Calculated properties

HSE06 with independent particles gives CsCuO (Cmcm) an ε_∞ (HSE06-IPA) of 3.40 and a HSE06 absorption coefficient at 193 nm of 47.68 per μm. HSE06 with independent particles gives AuInSe2 (I-42m) an ε_∞ (HSE06-IPA) of 6.80 and a HSE06 absorption coefficient at 248 nm of 97.22 per μm. HSE06 with independent particles predicts that TlY2CuSe4 (Cmcm) has an ε_∞ (HSE06-IPA) of 7.07 and a HSE06 absorption coefficient at 248 nm of 90.34 per μm. HSE06 with independent particles predicts that Cu3ScSe3 (R-3) has an ε_∞ (HSE06-IPA) of 9.10 and a HSE06 absorption coefficient at 193 nm of 86.93 per μm.